Relaxed structures from a DFT study of Pb on Al's site in Al2O3 (R-3c)

They can include metastable forms and reference structures, such as a clean host or a free molecule. Learned potentials proposed many of the starting structures, and made any amorphous part.

A periodic cell (Al75O114Pb, charge -1), relaxed in HSE06:
190
Lattice="4.7596 10.9917 -4.3321 7.1393 -9.6178 -4.3321 -11.8989 -1.374 -4.3321" pbc="T T T"
Al -0.007 0.001 -11.073
Al -0.011 -2.739 -10.585
Al -2.382 1.36 -10.585
Al 2.378 1.365 -10.589
O -3.112 -5.39 -9.755
O -0.914 -4.148 -9.788
O -3.097 -2.868 -9.766
O 1.646 -2.854 -9.754
O -0.728 -1.248 -9.766
O 4.035 -1.25 -9.751
O -3.315 -0.006 -9.766
O 1.465 0 -9.755
O 6.225 0.005 -9.761
O -0.71 1.283 -9.788
O -3.111 2.852 -9.754
O 4.034 1.264 -9.749
O 1.653 2.83 -9.74
O -0.932 4.115 -9.749
O -3.142 5.357 -9.741
Al -4.759 -5.504 -8.904
Al 0 -5.488 -8.911
Al 2.386 -1.37 -8.904
Al 7.139 -1.372 -8.906
Al -0.007 2.745 -8.911
Al 4.758 2.744 -8.901
Al -4.766 2.751 -8.904
Al -2.447 6.848 -8.905
Al -2.38 -1.374 -8.826
Al -4.76 -8.249 -8.422
Al -2.375 -4.126 -8.441
Al 2.388 -4.114 -8.424
Al -4.765 -0.002 -8.441
Al 0.001 0.006 -8.441
Al 4.764 0.002 -8.422
Al 9.519 0 -8.431
Al -2.39 4.125 -8.424
Al 2.371 4.082 -8.423
Al -4.774 8.258 -8.417
O -1.554 -2.691 -7.693
O -3.934 -1.431 -7.693
O -1.652 0 -7.693
O -3.836 -9.622 -7.59
O -6.413 -8.363 -7.591
O -1.661 -8.355 -7.577
O -4.036 -6.776 -7.58
O 0.718 -6.751 -7.573
O -6.226 -5.52 -7.597
O -1.465 -5.502 -7.578
O 3.306 -5.475 -7.561
O -4.051 -4.271 -7.612
O 0.744 -4.251 -7.591
O 5.503 -4.225 -7.582
O -6.433 -2.641 -7.591
O 3.134 -2.632 -7.597
O 7.875 -2.632 -7.588
O 0.964 -1.373 -7.612
O 5.69 -1.373 -7.591
O 10.441 -1.372 -7.597
O -6.413 -0.102 -7.578
O 3.127 -0.107 -7.58
O 7.869 -0.113 -7.597
O -4.053 1.521 -7.612
O 0.738 1.483 -7.578
O 5.492 1.489 -7.59
O 10.247 1.485 -7.597
O 3.307 2.739 -7.577
O 8.061 2.74 -7.588
O -6.23 2.762 -7.58
O -1.45 2.77 -7.591
O -4.047 4.03 -7.597
O 0.728 3.997 -7.573
O 5.484 4.009 -7.575
O -6.416 5.614 -7.591
O -1.671 5.6 -7.561
O 3.105 5.586 -7.58
O -3.853 6.878 -7.582
O -6.418 8.136 -7.588
O -1.671 8.129 -7.572
O -4.03 9.734 -7.575
O 0.905 6.83 -7.512
Al -4.789 -2.784 -6.776
Al 0.046 -2.755 -6.776
Al -2.397 1.417 -6.776
Al -7.14 -6.883 -6.738
Al -2.393 -6.877 -6.734
Al 2.368 -6.845 -6.718
Al 4.772 -2.742 -6.738
Al 9.524 -2.742 -6.741
Al -7.139 1.389 -6.734
Al 2.392 1.366 -6.734
Al 7.142 1.367 -6.741
Al -4.771 5.503 -6.738
Al -0.016 5.473 -6.718
Al 4.756 5.492 -6.733
Al -2.382 9.623 -6.733
Al 2.384 -9.599 -6.251
Al -0.009 -5.494 -6.26
Al 4.769 -5.502 -6.257
Al -7.134 -1.367 -6.26
Al 7.153 -1.369 -6.253
Al 0.003 2.74 -6.26
Al -9.526 2.754 -6.257
Al 4.768 2.751 -6.257
Al -2.38 6.881 -6.257
Al 2.361 6.864 -6.251
Al 7.129 6.864 -6.257
Al -4.779 -5.492 -6.247
Al 2.386 -1.393 -6.247
Al -4.746 2.763 -6.247
Pb -2.38 -1.374 -5.782
O 6.384 0.117 -5.456
O 4.036 -9.732 -5.428
O 1.643 -8.135 -5.395
O 6.411 -8.142 -5.429
O -0.921 -6.877 -5.411
O 3.84 -6.864 -5.403
O -3.118 -5.691 -5.402
O 1.646 -5.629 -5.406
O 6.419 -5.617 -5.418
O -5.65 -4.075 -5.443
O -0.73 -4.002 -5.421
O 4.071 -4.025 -5.409
O -3.558 -3.177 -5.39
O 1.595 -2.856 -5.443
O -8.078 -2.733 -5.406
O 6.225 -2.746 -5.422
O -10.246 -1.477 -5.395
O -5.481 -1.489 -5.42
O -0.229 -1.493 -5.39
O 4.041 -1.491 -5.417
O -7.875 0.115 -5.411
O 1.728 0.145 -5.402
O -3.352 0.548 -5.39
O -10.441 1.37 -5.417
O -5.749 1.424 -5.402
O -0.929 1.369 -5.421
O 3.862 1.391 -5.407
O -7.895 2.65 -5.407
O 1.657 2.641 -5.411
O 6.407 2.642 -5.423
O -3.084 2.809 -5.443
O -5.489 4.246 -5.417
O -0.708 4.24 -5.406
O 4.028 4.235 -5.417
O -3.309 5.538 -5.409
O 1.464 5.49 -5.395
O 6.205 5.493 -5.418
O -0.735 6.758 -5.403
O 4.022 6.763 -5.429
O 1.651 8.361 -5.428
O 6.414 8.35 -5.403
O 3.833 9.615 -5.428
Al 4.761 -8.244 -4.574
Al -2.381 -4.221 -4.55
Al 2.432 -4.169 -4.573
Al -9.522 0.003 -4.569
Al 0.086 0.048 -4.55
Al 4.766 -0.004 -4.579
Al -4.844 0.05 -4.55
Al 2.383 4.123 -4.569
Al -2.365 4.191 -4.573
Al 4.758 8.243 -4.574
Al 2.375 -6.889 -4.085
Al -4.81 -2.829 -4.094
Al 0.095 -2.751 -4.094
Al 4.762 -2.759 -4.092
Al -7.17 1.401 -4.091
Al 2.419 1.387 -4.091
Al -2.425 1.458 -4.094
Al 0.019 5.501 -4.085
Al 4.756 5.499 -4.089
O 3.109 -5.402 -3.25
O -1.648 -2.853 -3.301
O -4.027 -1.268 -3.301
O -1.465 0 -3.301
O 3.104 5.385 -3.258
O 0.935 -4.138 -3.24
O 3.125 -2.874 -3.229
O 0.771 -1.257 -3.18
O -6.234 0.014 -3.248
O 3.313 0.006 -3.241
O -4.057 1.297 -3.18
O 0.749 1.27 -3.248
O -1.644 2.879 -3.24
O 3.114 2.869 -3.245
O 0.925 4.119 -3.243
Al -2.38 -1.374 -2.423
Al 2.407 -1.376 -2.386
Al 0.005 2.747 -2.401
Al 0.014 -0.013 -1.919

A periodic cell (Al75O114Pb, net moment 1 μB), relaxed in HSE06:
190
Lattice="4.7596 10.9917 -4.3321 7.1393 -9.6178 -4.3321 -11.8989 -1.374 -4.3321" pbc="T T T"
Al -0.004 0.001 -11.077
Al -0.004 -2.743 -10.59
Al -2.381 1.367 -10.59
Al 2.379 1.367 -10.588
O -3.111 -5.388 -9.751
O -0.916 -4.139 -9.775
O -3.099 -2.866 -9.762
O 1.649 -2.856 -9.752
O -0.727 -1.252 -9.762
O -3.311 -0.005 -9.762
O 1.462 -0.001 -9.751
O 6.225 0.003 -9.759
O -0.716 1.276 -9.775
O -3.11 2.855 -9.753
O -0.93 4.116 -9.751
O 4.035 -1.255 -9.748
O 4.033 1.263 -9.746
O 1.652 2.839 -9.741
O -3.128 5.368 -9.746
Al -4.761 -5.502 -8.907
Al 0.003 -5.492 -8.911
Al -2.379 -1.374 -8.884
Al 2.386 -1.373 -8.907
Al 7.139 -1.374 -8.906
Al -0.004 2.747 -8.911
Al 4.759 2.744 -8.899
Al -4.763 2.752 -8.907
Al -2.425 6.855 -8.906
Al -4.76 -8.248 -8.42
Al -2.376 -4.134 -8.442
Al 2.393 -4.12 -8.431
Al -4.771 0.003 -8.442
Al 0.009 0.008 -8.442
Al 4.763 0.001 -8.42
Al 9.52 0 -8.426
Al -2.387 4.132 -8.431
Al 2.374 4.085 -8.42
Al -4.768 8.254 -8.417
O -1.563 -2.679 -7.67
O -3.918 -1.429 -7.67
O -1.657 -0.014 -7.67
O -3.837 -9.621 -7.587
O -6.412 -8.361 -7.589
O -1.66 -8.355 -7.576
O -4.035 -6.77 -7.579
O 0.72 -6.755 -7.574
O -6.223 -5.511 -7.593
O -1.461 -5.5 -7.577
O 3.308 -5.484 -7.571
O -4.043 -4.259 -7.599
O 0.75 -4.256 -7.592
O 5.499 -4.229 -7.583
O -6.439 -2.643 -7.592
O 3.126 -2.634 -7.593
O 7.874 -2.633 -7.587
O 0.952 -1.373 -7.599
O 5.688 -1.373 -7.589
O 10.442 -1.373 -7.594
O -6.412 -0.106 -7.577
O 3.121 -0.11 -7.579
O 7.87 -0.113 -7.593
O -4.046 1.51 -7.599
O 0.735 1.484 -7.577
O 5.491 1.487 -7.587
O 10.247 1.485 -7.594
O 3.307 2.739 -7.576
O 8.062 2.742 -7.587
O -6.224 2.757 -7.579
O -1.448 2.776 -7.592
O -4.04 4.024 -7.593
O 0.731 4 -7.574
O 5.486 4.008 -7.575
O -6.414 5.612 -7.589
O -1.663 5.606 -7.571
O 3.108 5.588 -7.576
O -3.846 6.876 -7.583
O -6.415 8.135 -7.587
O -1.667 8.131 -7.574
O -4.03 9.733 -7.575
O 0.912 6.838 -7.531
Al -4.818 -2.796 -6.773
Al 0.071 -2.775 -6.773
Al -2.391 1.449 -6.773
Al -7.142 -6.88 -6.743
Al -2.389 -6.875 -6.734
Al 2.37 -6.849 -6.722
Al 4.77 -2.746 -6.743
Al 9.523 -2.745 -6.745
Al -7.139 1.385 -6.734
Al 2.39 1.368 -6.734
Al 7.141 1.369 -6.745
Al -4.766 5.503 -6.743
Al -0.012 5.477 -6.722
Al 4.76 5.489 -6.73
Al -2.385 9.621 -6.73
Al -4.774 -5.507 -6.255
Al -0.008 -5.502 -6.258
Al 4.766 -5.5 -6.256
Al -7.14 -1.364 -6.258
Al 2.397 -1.381 -6.255
Al 7.147 -1.372 -6.258
Al 0.01 2.744 -6.258
Al 4.766 2.75 -6.256
Al -9.523 2.752 -6.256
Al -4.761 2.766 -6.255
Al -2.379 6.877 -6.256
Al 7.134 6.866 -6.256
Al 2.382 -9.6 -6.242
Al 2.364 6.862 -6.242
Pb -2.379 -1.374 -5.925
O 4.036 -9.732 -5.428
O 1.644 -8.132 -5.399
O 6.41 -8.141 -5.427
O -0.924 -6.875 -5.409
O 3.838 -6.866 -5.408
O -3.117 -5.664 -5.404
O 1.646 -5.62 -5.41
O 6.416 -5.615 -5.416
O -5.591 -4.055 -5.434
O -0.729 -3.999 -5.422
O 4.055 -4.02 -5.414
O -3.491 -3.074 -5.383
O 1.548 -2.815 -5.434
O -8.069 -2.738 -5.41
O 6.222 -2.748 -5.42
O -10.243 -1.48 -5.399
O -5.477 -1.491 -5.422
O -0.351 -1.487 -5.383
O 4.04 -1.49 -5.419
O -7.871 0.116 -5.409
O 1.705 0.132 -5.404
O 6.393 0.115 -5.442
O -3.295 0.439 -5.383
O -10.441 1.372 -5.414
O -5.726 1.41 -5.404
O -0.931 1.367 -5.422
O 3.855 1.385 -5.409
O -7.886 2.646 -5.409
O 1.657 2.637 -5.409
O 6.41 2.64 -5.419
O -3.096 2.748 -5.434
O -5.488 4.244 -5.419
O -0.715 4.235 -5.41
O 4.03 4.235 -5.414
O -3.305 5.521 -5.414
O 1.461 5.489 -5.399
O 6.209 5.495 -5.416
O -0.732 6.756 -5.408
O 4.025 6.763 -5.427
O 1.651 8.36 -5.428
O 6.414 8.353 -5.408
O 3.834 9.615 -5.428
Al 4.761 -8.243 -4.574
Al 2.415 -4.154 -4.574
Al -9.521 0.002 -4.567
Al 4.763 -0.004 -4.579
Al 2.384 4.122 -4.567
Al -2.369 4.168 -4.574
Al 4.761 8.242 -4.574
Al -2.368 -4.219 -4.535
Al -4.848 0.039 -4.535
Al 0.079 0.058 -4.535
Al 2.376 -6.883 -4.085
Al -4.802 -2.807 -4.075
Al 0.073 -2.756 -4.075
Al 4.755 -2.76 -4.099
Al -7.168 1.398 -4.088
Al -2.408 1.44 -4.076
Al 2.416 1.387 -4.088
Al 0.014 5.498 -4.085
Al 4.757 5.498 -4.088
O 3.108 -5.395 -3.251
O -1.651 -2.849 -3.3
O -4.021 -1.268 -3.3
O -1.466 -0.006 -3.3
O 3.107 5.385 -3.255
O 0.931 -4.136 -3.242
O 3.116 -2.87 -3.239
O 0.762 -1.256 -3.199
O -6.233 0.01 -3.244
O 3.31 0.006 -3.242
O -4.053 1.287 -3.199
O 0.747 1.271 -3.244
O -1.643 2.874 -3.242
O 3.114 2.867 -3.244
O 0.926 4.12 -3.243
Al -2.379 -1.374 -2.412
Al 2.403 -1.376 -2.39
Al 0.007 2.751 -2.398
Al 0.015 -0.011 -1.91

A periodic cell (Al75O114Pb, charge +1), relaxed in HSE06:
190
Lattice="4.7596 10.9917 -4.3321 7.1393 -9.6178 -4.3321 -11.8989 -1.374 -4.3321" pbc="T T T"
Al 0 0.002 -11.085
Al 0.005 -2.751 -10.597
Al -2.379 1.379 -10.597
Al 2.38 1.37 -10.588
O -0.919 -4.131 -9.761
O -3.105 -2.867 -9.763
O 1.651 -2.86 -9.75
O -0.724 -1.256 -9.763
O -3.31 0 -9.763
O 6.223 0.001 -9.755
O -0.721 1.268 -9.761
O -3.108 2.859 -9.75
O -0.927 4.119 -9.752
O -3.112 -5.386 -9.749
O 4.035 -1.26 -9.747
O 1.461 -0.003 -9.749
O 4.031 1.261 -9.744
O 1.651 2.848 -9.743
O -3.117 5.378 -9.749
Al -2.379 -1.374 -8.975
Al -4.766 -5.501 -8.909
Al 0.005 -5.497 -8.911
Al 2.388 -1.378 -8.909
Al 7.137 -1.376 -8.908
Al 4.76 2.744 -8.899
Al -4.759 2.756 -8.909
Al -0.001 2.752 -8.911
Al -2.407 6.863 -8.905
Al -4.759 -8.245 -8.42
Al -2.381 -4.15 -8.449
Al 2.398 -4.127 -8.437
Al -4.783 0.015 -8.449
Al 0.026 0.012 -8.449
Al 4.761 0 -8.42
Al 9.52 0 -8.424
Al -2.384 4.139 -8.437
Al 2.377 4.09 -8.419
Al -4.763 8.25 -8.419
O -1.569 -2.669 -7.652
O -3.906 -1.428 -7.652
O -1.663 -0.025 -7.652
O -3.837 -9.618 -7.584
O -6.411 -8.358 -7.586
O -1.659 -8.355 -7.576
O -4.033 -6.761 -7.579
O 0.722 -6.759 -7.576
O -6.219 -5.5 -7.589
O -1.458 -5.499 -7.577
O 3.309 -5.494 -7.58
O 0.754 -4.261 -7.592
O -4.034 -4.243 -7.587
O 5.494 -4.232 -7.583
O -6.446 -2.644 -7.592
O 3.114 -2.637 -7.589
O 7.87 -2.634 -7.587
O 0.933 -1.373 -7.587
O 5.685 -1.374 -7.586
O 10.443 -1.373 -7.589
O -6.412 -0.11 -7.577
O 3.113 -0.113 -7.579
O 7.869 -0.113 -7.589
O -4.037 1.493 -7.587
O 0.732 1.486 -7.577
O 5.489 1.485 -7.584
O 10.247 1.486 -7.589
O 3.306 2.74 -7.576
O 8.063 2.745 -7.587
O -6.218 2.751 -7.579
O -1.446 2.782 -7.592
O -4.032 4.014 -7.588
O 0.733 4.004 -7.576
O 5.487 4.007 -7.576
O -6.411 5.609 -7.586
O -1.655 5.612 -7.58
O 3.111 5.592 -7.574
O 0.919 6.849 -7.552
O -3.841 6.873 -7.583
O -6.413 8.132 -7.587
O -1.664 8.134 -7.576
O -4.032 9.732 -7.576
Al -4.849 -2.809 -6.765
Al 0.098 -2.796 -6.765
Al 9.522 -2.749 -6.753
Al 7.138 1.372 -6.753
Al -2.387 1.482 -6.765
Al -7.141 -6.873 -6.746
Al -2.385 -6.875 -6.734
Al 2.373 -6.856 -6.728
Al 4.764 -2.749 -6.746
Al -7.14 1.381 -6.734
Al 2.387 1.371 -6.734
Al -4.76 5.499 -6.746
Al -0.008 5.483 -6.728
Al 4.763 5.486 -6.728
Al -2.389 9.619 -6.728
Al -4.764 -5.514 -6.257
Al -0.006 -5.511 -6.257
Al 4.762 -5.498 -6.256
Al -7.149 -1.361 -6.257
Al 2.399 -1.37 -6.257
Al 7.135 -1.376 -6.265
Al -9.521 2.749 -6.256
Al 0.017 2.75 -6.257
Al 4.763 2.749 -6.256
Al -4.772 2.761 -6.257
Al -2.379 6.872 -6.256
Al 7.138 6.868 -6.256
Al 2.38 -9.605 -6.236
Al 2.369 6.863 -6.236
Pb -2.379 -1.374 -6.104
O 4.035 -9.731 -5.424
O 1.646 -8.13 -5.404
O 6.41 -8.137 -5.423
O -0.925 -6.874 -5.408
O 3.837 -6.867 -5.413
O -3.113 -5.639 -5.406
O 1.646 -5.613 -5.413
O 6.412 -5.612 -5.414
O -5.536 -4.034 -5.424
O -0.73 -3.994 -5.425
O 4.04 -4.015 -5.417
O -3.41 -2.951 -5.374
O 1.503 -2.778 -5.424
O -8.062 -2.741 -5.413
O 6.218 -2.748 -5.418
O -10.243 -1.483 -5.404
O -5.473 -1.493 -5.425
O -0.499 -1.478 -5.373
O 4.036 -1.489 -5.42
O -7.869 0.116 -5.408
O 1.68 0.123 -5.406
O 6.402 0.114 -5.429
O -3.23 0.306 -5.373
O -10.442 1.374 -5.412
O -5.705 1.393 -5.406
O -0.935 1.364 -5.425
O 3.848 1.379 -5.411
O -7.877 2.642 -5.411
O 1.657 2.635 -5.408
O 6.412 2.64 -5.417
O -3.104 2.69 -5.424
O -5.487 4.239 -5.42
O -0.721 4.231 -5.413
O 4.032 4.234 -5.412
O -3.302 5.506 -5.417
O 1.459 5.49 -5.404
O 6.214 5.497 -5.415
O -0.73 6.755 -5.413
O 4.028 6.762 -5.423
O 1.651 8.359 -5.424
O 6.414 8.355 -5.413
O 3.835 9.615 -5.424
Al 4.76 -8.241 -4.576
Al 2.4 -4.143 -4.573
Al -9.521 0.002 -4.567
Al 4.757 -0.004 -4.579
Al -2.371 4.149 -4.573
Al 2.384 4.123 -4.567
Al 4.763 8.242 -4.576
Al -2.358 -4.21 -4.524
Al -4.845 0.025 -4.524
Al 0.066 0.062 -4.524
Al 2.377 -6.877 -4.087
Al -4.795 -2.785 -4.059
Al 0.05 -2.761 -4.059
Al 4.747 -2.761 -4.105
Al -7.165 1.392 -4.087
Al -2.393 1.423 -4.059
Al 2.409 1.387 -4.087
Al 0.008 5.496 -4.087
Al 4.759 5.496 -4.088
O 3.108 -5.389 -3.251
O -1.651 -2.85 -3.287
O -4.021 -1.267 -3.287
O -1.465 -0.006 -3.287
O 3.109 5.384 -3.252
O 0.928 -4.135 -3.244
O 3.108 -2.866 -3.248
O 0.749 -1.255 -3.22
O -6.231 0.006 -3.242
O 3.305 0.006 -3.243
O -4.047 1.275 -3.22
O 0.742 1.272 -3.242
O -1.642 2.87 -3.244
O 3.114 2.866 -3.244
O 0.926 4.122 -3.244
Al -2.379 -1.374 -2.4
Al 2.396 -1.375 -2.396
Al 0.007 2.755 -2.395
Al 0.012 -0.006 -1.904

A periodic cell (Al75O114Pb, net moment 1 μB), relaxed in HSE06:
190
Lattice="4.7596 10.9917 -4.3321 7.1393 -9.6178 -4.3321 -11.8989 -1.374 -4.3321" pbc="T T T"
Al -0.005 0.001 -11.077
Al -0.005 -2.743 -10.59
Al -2.382 1.367 -10.59
Al 2.378 1.367 -10.588
O -3.111 -5.388 -9.752
O -0.916 -4.139 -9.775
O -3.1 -2.866 -9.763
O 1.649 -2.856 -9.753
O -0.728 -1.252 -9.763
O -3.312 -0.004 -9.763
O 1.462 -0.001 -9.752
O 6.225 0.003 -9.76
O -0.717 1.276 -9.775
O -3.111 2.855 -9.753
O -0.931 4.116 -9.751
O 4.035 -1.255 -9.749
O 4.032 1.263 -9.747
O 1.652 2.839 -9.741
O -3.129 5.368 -9.746
Al -4.762 -5.502 -8.907
Al 0.002 -5.492 -8.911
Al -2.38 -1.374 -8.884
Al 2.386 -1.373 -8.907
Al 7.138 -1.374 -8.907
Al -0.005 2.747 -8.911
Al 4.759 2.744 -8.9
Al -4.763 2.752 -8.907
Al -2.425 6.855 -8.906
Al -4.76 -8.247 -8.421
Al -2.377 -4.134 -8.443
Al 2.393 -4.12 -8.431
Al -4.771 0.003 -8.443
Al 0.009 0.008 -8.443
Al 4.763 0.001 -8.421
Al 9.519 0 -8.427
Al -2.388 4.132 -8.431
Al 2.373 4.085 -8.421
Al -4.768 8.254 -8.418
O -1.563 -2.679 -7.671
O -3.918 -1.429 -7.671
O -1.658 -0.014 -7.671
O -3.837 -9.621 -7.587
O -6.413 -8.361 -7.589
O -1.66 -8.355 -7.576
O -4.035 -6.77 -7.579
O 0.72 -6.755 -7.574
O -6.224 -5.511 -7.594
O -1.461 -5.5 -7.578
O 3.307 -5.484 -7.572
O -4.044 -4.259 -7.6
O 0.749 -4.256 -7.592
O 5.498 -4.229 -7.583
O -6.44 -2.643 -7.592
O 3.125 -2.634 -7.594
O 7.873 -2.633 -7.587
O 0.951 -1.373 -7.6
O 5.688 -1.373 -7.59
O 10.442 -1.373 -7.594
O -6.412 -0.106 -7.578
O 3.121 -0.11 -7.579
O 7.869 -0.113 -7.594
O -4.047 1.51 -7.6
O 0.734 1.484 -7.578
O 5.491 1.487 -7.587
O 10.247 1.485 -7.594
O 3.306 2.739 -7.576
O 8.062 2.742 -7.587
O -6.225 2.757 -7.579
O -1.449 2.776 -7.592
O -4.041 4.024 -7.594
O 0.73 4 -7.574
O 5.485 4.008 -7.575
O -6.414 5.612 -7.589
O -1.664 5.606 -7.572
O 3.107 5.588 -7.577
O -3.846 6.876 -7.583
O -6.416 8.135 -7.587
O -1.667 8.131 -7.574
O -4.031 9.733 -7.575
O 0.912 6.838 -7.531
Al -4.818 -2.796 -6.774
Al 0.071 -2.775 -6.774
Al -2.392 1.449 -6.774
Al -7.142 -6.88 -6.743
Al -2.389 -6.875 -6.734
Al 2.37 -6.849 -6.723
Al 4.77 -2.746 -6.743
Al 9.523 -2.745 -6.745
Al -7.139 1.385 -6.734
Al 2.389 1.368 -6.734
Al 7.14 1.369 -6.745
Al -4.766 5.503 -6.743
Al -0.013 5.477 -6.723
Al 4.76 5.489 -6.73
Al -2.386 9.621 -6.73
Al -4.774 -5.507 -6.255
Al -0.008 -5.502 -6.259
Al 4.766 -5.5 -6.257
Al -7.141 -1.364 -6.259
Al 2.397 -1.381 -6.255
Al 7.146 -1.372 -6.258
Al 0.01 2.744 -6.259
Al 4.766 2.75 -6.256
Al -9.524 2.752 -6.256
Al -4.762 2.766 -6.255
Al -2.38 6.877 -6.257
Al 7.133 6.866 -6.257
Al 2.382 -9.6 -6.243
Al 2.363 6.862 -6.243
Pb -2.38 -1.374 -5.926
O 4.035 -9.732 -5.428
O 1.644 -8.132 -5.399
O 6.41 -8.141 -5.428
O -0.924 -6.875 -5.409
O 3.838 -6.866 -5.408
O -3.118 -5.664 -5.404
O 1.646 -5.62 -5.41
O 6.416 -5.615 -5.417
O -5.591 -4.055 -5.435
O -0.73 -3.999 -5.422
O 4.055 -4.02 -5.414
O -3.491 -3.074 -5.383
O 1.548 -2.815 -5.435
O -8.069 -2.737 -5.41
O 6.222 -2.748 -5.421
O -10.244 -1.48 -5.399
O -5.478 -1.491 -5.422
O -0.352 -1.487 -5.383
O 4.04 -1.49 -5.419
O -7.872 0.116 -5.409
O 1.705 0.132 -5.404
O 6.393 0.115 -5.443
O -3.296 0.438 -5.383
O -10.442 1.372 -5.415
O -5.726 1.41 -5.404
O -0.931 1.367 -5.422
O 3.855 1.385 -5.409
O -7.886 2.646 -5.409
O 1.657 2.637 -5.409
O 6.409 2.64 -5.42
O -3.096 2.748 -5.435
O -5.489 4.244 -5.419
O -0.716 4.235 -5.41
O 4.03 4.235 -5.415
O -3.306 5.521 -5.414
O 1.461 5.489 -5.399
O 6.208 5.495 -5.417
O -0.733 6.756 -5.408
O 4.024 6.763 -5.428
O 1.651 8.36 -5.428
O 6.414 8.353 -5.408
O 3.833 9.615 -5.428
Al 4.76 -8.243 -4.575
Al 2.415 -4.154 -4.574
Al -9.521 0.002 -4.568
Al 4.762 -0.004 -4.579
Al 2.383 4.122 -4.568
Al -2.369 4.168 -4.574
Al 4.76 8.242 -4.575
Al -2.369 -4.219 -4.536
Al -4.849 0.039 -4.536
Al 0.078 0.058 -4.536
Al 2.376 -6.883 -4.086
Al -4.803 -2.807 -4.076
Al 0.072 -2.756 -4.076
Al 4.755 -2.76 -4.099
Al -7.168 1.398 -4.089
Al -2.409 1.44 -4.076
Al 2.415 1.387 -4.089
Al 0.013 5.498 -4.085
Al 4.757 5.498 -4.089
O 3.107 -5.395 -3.251
O -1.651 -2.849 -3.301
O -4.021 -1.268 -3.301
O -1.467 -0.006 -3.301
O 3.106 5.385 -3.255
O 0.931 -4.136 -3.242
O 3.116 -2.87 -3.239
O 0.762 -1.256 -3.199
O -6.233 0.011 -3.244
O 3.31 0.006 -3.242
O -4.053 1.287 -3.199
O 0.746 1.271 -3.244
O -1.643 2.874 -3.242
O 3.114 2.867 -3.244
O 0.925 4.12 -3.243
Al -2.38 -1.374 -2.413
Al 2.403 -1.376 -2.391
Al 0.006 2.751 -2.398
Al 0.015 -0.011 -1.911
